First-principles data

NaLuSb2O6 in R3, on the lattice of NaLuBi2O6 / r²SCAN / static k value 16.2
Bi2In2S5O in P1, -0.75% biaxial strain in the (010) plane / GGA-PBEsol / static k value 38.1